When a Ga atom (neighbours O at 1.83, 1.86, 1.87, 2.04 and 2.06 Å; nearest metal Ga at 2.82 Å) in InGaZnO4 (amorphous) (defect-free, melt-quenched sample 3) is calculated with r2SCAN ΔSCF (remark: not checked against measurements; a learned potential made the glass), the core-level Ga 2p binding-energy shift (relative to its element's mean in the defect-free film) is -0.24 eV.